Simulation summary

Compound, Symmetry, System, Functional, Result
PbSnTe₂(101̄4) slab, "R3m, #160", "terminated by Sn over Te and, on the other side, terminated by Pb over Te", r2SCAN+rVV10, averaged surface energy E_surf 0.41 J/m²; tensile surface stress averaged over both faces and all in-plane directions 0.5 N/m
V₆MnGa(100) slab, "Pm3̄, #200", "terminated by a half-occupied layer of V over V₂Mn and, on the other side, terminated by a half-occupied layer of V over V₂Ga", r²SCAN, averaged surface energy E_surf 2.59 J/m²; tensile surface stress averaged over both faces and all in-plane directions 1.3 N/m
dititanium carbide(110) slab, "Fd3̄m, #227", "terminated by Ti (out of Ti₂C) over Ti₂C and Ti₂C and, on the other side, terminated by TiC (out of Ti₂C) over Ti₂C and Ti₂C", r²SCAN, averaged surface energy E_surf 3.03 J/m²; tensile surface stress averaged over both faces and all in-plane directions 1.1 N/m
CuV₂S₄(110) slab, "Fd3̄m, #227", "terminated by CuVS₂ over S and, on the other side, terminated by S over V", r²SCAN, averaged surface energy E_surf 0.67 J/m²; tensile surface stress averaged over both faces and all in-plane directions 0.8 N/m
BaAg₂Ge₂(001) slab, "I4/mmm, #139", "terminated by Ba over Ge and, on the other side, terminated by Ge over 2 Ag", r²SCAN, averaged surface energy E_surf 1.02 J/m²; tensile surface stress averaged over both faces and all in-plane directions -0.6 N/m
HfTiCu2Si4, P4mm, "(112) surface, ending in Si over TiCu2 and, on the other side, ending in Si over HfSi2", r²SCAN, averaged surface energy E_surf 1.80 J/m²; tensile surface stress averaged over both faces and all in-plane directions 2.1 N/m
Ag₂TeSe₃(132̄) slab, "Cc, #9", terminated by Ag₂TeSe₃ over Ag₂TeSe₃, r2SCAN+rVV10, averaged surface energy E_surf 0.47 J/m²; tensile surface stress averaged over both faces and all in-plane directions 0.9 N/m
SrNi3Ge2, P63/mmc, "(0001) surface, ending in Sr over Ge and, on the other side, ending in Ge over Ni", r²SCAN, averaged surface energy E_surf 1.25 J/m²; tensile surface stress averaged over both faces and all in-plane directions 0.7 N/m
Y₃HfAs₄(010) slab, "Cmmm, #65", "terminated by YHfAs₂ over As and, on the other side, terminated by Y₂As over As", r²SCAN, averaged surface energy E_surf 0.75 J/m²; tensile surface stress averaged over both faces and all in-plane directions 1.5 N/m
CaAgAu2Ga2, P-3m1, "(10-10) surface, ending in AuGa over AuGa and, on the other side, ending in CaAg over AuGa", r²SCAN, averaged surface energy E_surf 1.11 J/m²; tensile surface stress averaged over both faces and all in-plane directions 0.7 N/m
ScPdGe(112̄1) slab, "P6̄2m, #189", "terminated by PdGe over Sc and, on the other side, terminated by 2 Ge over 2 Sc", r²SCAN, averaged surface energy E_surf 1.38 J/m²; tensile surface stress averaged over both faces and all in-plane directions 1.1 N/m
Cu₂HfIn(111) slab, "Fm3̄m, #225", "terminated by Cu over Hf and, on the other side, terminated by In over Cu", r²SCAN, averaged surface energy E_surf 1.69 J/m²; tensile surface stress averaged over both faces and all in-plane directions 2.7 N/m
Mg3TaRh4, Pmmm, "(011) surface, ending in MgRh over MgRh and TaRh and, on the other side, ending in MgRh over TaRh", r²SCAN, averaged surface energy E_surf 1.94 J/m²; tensile surface stress averaged over both faces and all in-plane directions 0.9 N/m
Cs₂KMn₃F₁₂(111) slab, "C2/c, #15", "terminated by CsF (out of CsF₂) over F, CsF (out of CsF₂) and F and, on the other side, terminated by F (out of CsF₂) over F (out of CsF₂) and 2 F", r2SCAN+U, averaged surface energy E_surf 0.32 J/m²; tensile surface stress averaged over both faces and all in-plane directions 0.3 N/m
CoRh₄Ga₃(010) slab, "Pmmm, #47", "terminated by Rh₂Ga₂ over CoRh₂Ga and, on the other side, terminated by CoRh₂Ga over Rh₂Ga₂", r²SCAN, averaged surface energy E_surf 1.76 J/m²; tensile surface stress averaged over both faces and all in-plane directions 3.3 N/m
Ca2Pt7AlP3, I-4m2, "(001) surface, ending in half a plane of Ca over Pt and, on the other side, ending in half a plane of Ca over P", r²SCAN, averaged surface energy E_surf 1.31 J/m²; tensile surface stress averaged over both faces and all in-plane directions 1.3 N/m
La₂AlSb₄(111) slab, "P4̄m2, #115", terminated by a half-occupied layer of Al over La, r2SCAN+rVV10, averaged surface energy E_surf 0.80 J/m²; tensile surface stress averaged over both faces and all in-plane directions 0.5 N/m
VWP₄(201̄) slab, "Cm, #8", "terminated by P over P and V and, on the other side, terminated by P over P and W", r²SCAN, averaged surface energy E_surf 1.30 J/m²; tensile surface stress averaged over both faces and all in-plane directions 2.5 N/m
Cu2ZnSiTe2S2, C2, "(001) surface, ending in half a plane of Zn over Te", r²SCAN, averaged surface energy E_surf 0.44 J/m²; tensile surface stress averaged over both faces and all in-plane directions 0.5 N/m
vacancy-ordered layered perovskite cesium bismuth bromide(101̄0) slab, -, "terminated by 2 Br over CsBiBr, 2 Br and CsBiBr and, on the other side, terminated by CsBr over 2 Br", r2SCAN+rVV10, averaged surface energy E_surf 0.18 J/m²; tensile surface stress averaged over both faces and all in-plane directions 0.1 N/m
ZrTa₂C₃(011) slab, "Immm, #71", "terminated by Zr over C and, on the other side, terminated by C over Ta, C and Ta", r²SCAN, averaged surface energy E_surf 3.01 J/m²; tensile surface stress averaged over both faces and all in-plane directions 1.9 N/m
MnIr₂(100) slab, "Cm, #8", "terminated by Mn over Ir and, on the other side, terminated by Ir over Mn", r²SCAN, averaged surface energy E_surf 2.54 J/m²; tensile surface stress averaged over both faces and all in-plane directions 3.1 N/m
VMo₂O₆(001) slab, "P4₂/mnm, #136", "terminated by VO₂ over Mo and, on the other side, terminated by Mo over 2 O", r²SCAN, averaged surface energy E_surf 1.60 J/m²; tensile surface stress averaged over both faces and all in-plane directions -0.7 N/m
orthorhombic Y₃Ge₅(031) slab, -, "terminated by Ge over Ge and 3 Y and, on the other side, terminated by Ge over Ge and Ge", r²SCAN, averaged surface energy E_surf 0.87 J/m²; tensile surface stress averaged over both faces and all in-plane directions 1.2 N/m
SrPdAu₄(101̄0) slab, "P6̄m2, #187", "terminated by a half-occupied layer of Au over SrAu and, on the other side, terminated by a half-occupied layer of Au over 2 Au", r²SCAN, averaged surface energy E_surf 1.02 J/m²; tensile surface stress averaged over both faces and all in-plane directions 1.3 N/m
Tb4FeGa12, Im-3m, "(111) surface, ending in 3 Ga over Tb4Ga6 and, on the other side, ending in Fe over 3 Ga", r²SCAN, averaged surface energy E_surf 1.17 J/m²; tensile surface stress averaged over both faces and all in-plane directions 1.8 N/m
Sr₄Ca₃Mg(100) slab, "P4/mmm, #123", "terminated by 4 Sr over Ca₃Mg and, on the other side, terminated by Ca₃Mg over 4 Sr", r²SCAN, averaged surface energy E_surf 0.52 J/m²; tensile surface stress averaged over both faces and all in-plane directions 0.3 N/m
CaIn₂(101̄0) slab, "P6₃/mmc, #194", "terminated by Ca over In and, on the other side, terminated by In over In", r²SCAN, averaged surface energy E_surf 0.99 J/m²; tensile surface stress averaged over both faces and all in-plane directions 0.3 N/m
GdNi₃(101̄1) slab, "R3̄m, #166", "terminated by Gd over Ni and, on the other side, terminated by Ni over Gd", r²SCAN, averaged surface energy E_surf 1.78 J/m²; tensile surface stress averaged over both faces and all in-plane directions 2.7 N/m
HgBeTe₂(101) slab, "I4̄2d, #122", terminated by a half-occupied layer of Te over Hg, r2SCAN+rVV10, averaged surface energy E_surf 0.55 J/m²; ESS − EV (filled surface states) 0.39 eV; tensile surface stress averaged over both faces and all in-plane directions 0.0 N/m
MnCoSb(100) slab, "Fm3̄m, #225", "terminated by 4 Co over Sb and, on the other side, terminated by Mn₄Sb₄ over 4 Co", r²SCAN, averaged surface energy E_surf 1.33 J/m²; tensile surface stress averaged over both faces and all in-plane directions 0.8 N/m
B2SeS2, I41md, "(111) surface, ending in half a plane of Se over S and, on the other side, ending in half a plane of Se over B", r²SCAN, averaged surface energy E_surf 0.55 J/m²; tensile surface stress averaged over both faces and all in-plane directions 0.1 N/m